* BaTe$_{4}$Cl$_{6}$ (P$\bar{1}$, #2): r2SCAN+rVV10 principal component of the electric field gradient at the barium site -12.7 ×10²¹ V/m², η$_{Q}$(Ba) 0.87, unsigned quadrupole coupling constant (QCC) of Ba 72.7 MHz, highest-frequency Ba NQR line 40.7 MHz
* NiFr$_{2}$Po$_{2}$ (Immm, #71): r2SCAN+rVV10 principal component of the electric field gradient at the francium site 20.7 ×10²¹ V/m², η$_{Q}$(Fr) 0.51, principal component of the electric field gradient at the nickel site -12.7 ×10²¹ V/m², η$_{Q}$(Ni) 0.02, unsigned quadrupole coupling constant (QCC) of Ni 49.6 MHz, highest-frequency Ni NQR line 24.8 MHz
* AgPt$_{4}$Ca$_{2}$Si$_{3}$ (P$\bar{4}$m2, #115): r²SCAN principal component of the electric field gradient at the calcium site 1.62 ×10²¹ V/m², η$_{Q}$(Ca) 0.14, unsigned quadrupole coupling constant (QCC) of Ca 1.60 MHz, highest-frequency Ca NQR line 0.341 MHz, principal component of the electric field gradient at the silver site 1.46 ×10²¹ V/m², η$_{Q}$(Ag) 0.00
* VTiP (Pnma, #62): r²SCAN principal component of the electric field gradient at the titanium site -1.14 ×10²¹ V/m², η$_{Q}$(Ti) 0.82, unsigned quadrupole coupling constant (QCC) of Ti 6.83 MHz, highest-frequency Ti NQR line 1.36 MHz, principal component of the electric field gradient at the vanadium site -2.96 ×10²¹ V/m², η$_{Q}$(V) 0.01
* Pd$_{8}$Zr$_{2}$Si (Immm, #71): r²SCAN principal component of the electric field gradient at the zirconium site -4.04 ×10²¹ V/m², η$_{Q}$(Zr) 0.72, unsigned quadrupole coupling constant (QCC) of Zr 17.2 MHz, highest-frequency Zr NQR line 4.77 MHz, principal component of the electric field gradient at the silicon site 3.83 ×10²¹ V/m², η$_{Q}$(Si) 0.59
* ZnRhNi$_{3}$ (P2$_{1}$/m, #11): r²SCAN principal component of the electric field gradient at the rhodium site 2.21 ×10²¹ V/m², η$_{Q}$(Rh) 0.07, principal component of the electric field gradient at the zinc site 0.74 ×10²¹ V/m², η$_{Q}$(Zn) 0.49, unsigned quadrupole coupling constant (QCC) of Zn 2.17 MHz, highest-frequency Zn NQR line 0.623 MHz
* AmMn$_{2}$LaO$_{6}$ (Pmc2$_{1}$, #26): r2SCAN+U principal component of the electric field gradient at the lanthanum site 13.0 ×10²¹ V/m², η$_{Q}$(La) 0.53, unsigned quadrupole coupling constant (QCC) of La 64.7 MHz, highest-frequency La NQR line 13.4 MHz, principal component of the electric field gradient at the manganese site -0.75 ×10²¹ V/m², η$_{Q}$(Mn) 0.31
* GaIrCoY$_{2}$ (Imm2, #44): r²SCAN principal component of the electric field gradient at the gallium site 8.52 ×10²¹ V/m², η$_{Q}$(Ga) 0.93, unsigned quadrupole coupling constant (QCC) of Ga 35.2 MHz, highest-frequency Ga NQR line 20.0 MHz
* K2MgNp3O12 (P-1): r2SCAN+U principal component of the electric field gradient at the potassium site -0.65 ×10²¹ V/m², η$_{Q}$(K) 0.49, unsigned quadrupole coupling constant (QCC) of K 0.945 MHz, highest-frequency K NQR line 0.491 MHz, principal component of the electric field gradient at the magnesium site -0.85 ×10²¹ V/m², η$_{Q}$(Mg) 0.34
* SnCs$_{2}$Se$_{2}$S (C2/m, #12): r2SCAN+rVV10 principal component of the electric field gradient at the tin site -12.9 ×10²¹ V/m², η$_{Q}$(Sn) 0.90, principal component of the electric field gradient at the sulfur site -13.0 ×10²¹ V/m², η$_{Q}$(S) 0.45, unsigned quadrupole coupling constant (QCC) of S 21.8 MHz, highest-frequency S NQR line 11.2 MHz
* V$_{3}$Nb$_{2}$P$_{2}$ (C2/m, #12): r²SCAN principal component of the electric field gradient at the niobium site 5.45 ×10²¹ V/m², η$_{Q}$(Nb) 0.98, unsigned quadrupole coupling constant (QCC) of Nb 42.1 MHz, highest-frequency Nb NQR line 6.45 MHz, principal component of the electric field gradient at the phosphorus site 2.22 ×10²¹ V/m², η$_{Q}$(P) 0.43
* Sc3MnZn2 (P4/mmm): r²SCAN principal component of the electric field gradient at the manganese site 1.67 ×10²¹ V/m², η$_{Q}$(Mn) 0.00, unsigned quadrupole coupling constant (QCC) of Mn 13.3 MHz, highest-frequency Mn NQR line 4.00 MHz, principal component of the electric field gradient at the zinc site -0.34 ×10²¹ V/m², η$_{Q}$(Zn) 0.00
* SiSF$_{2}$ (Pnna, #52): r2SCAN+rVV10 principal component of the electric field gradient at the silicon site 0.53 ×10²¹ V/m², η$_{Q}$(Si) 0.21, principal component of the electric field gradient at the sulfur site -14.8 ×10²¹ V/m², η$_{Q}$(S) 0.53, unsigned quadrupole coupling constant (QCC) of S 24.8 MHz, highest-frequency S NQR line 13.0 MHz
* KNdTe2 (R-3m): r2SCAN+rVV10 principal component of the electric field gradient at the potassium site -0.67 ×10²¹ V/m², η$_{Q}$(K) 0.00, unsigned quadrupole coupling constant (QCC) of K 0.981 MHz, highest-frequency K NQR line 0.490 MHz, principal component of the electric field gradient at the tellurium site -0.068 ×10²¹ V/m², η$_{Q}$(Te) 0.00
* Zn$_{2}$Y$_{5}$Te (I4/mcm, #140): r²SCAN principal component of the electric field gradient at the zinc site -4.88 ×10²¹ V/m², η$_{Q}$(Zn) 0.50, unsigned quadrupole coupling constant (QCC) of Zn 14.4 MHz, highest-frequency Zn NQR line 4.13 MHz, principal component of the electric field gradient at the tellurium site -6.36 ×10²¹ V/m², η$_{Q}$(Te) 0.00
* Cu$_{4}$La$_{4}$K$_{2}$S$_{9}$ (C2/m, #12): r²SCAN principal component of the electric field gradient at the potassium site -0.66 ×10²¹ V/m², η$_{Q}$(K) 0.32, unsigned quadrupole coupling constant (QCC) of K 0.959 MHz, highest-frequency K NQR line 0.487 MHz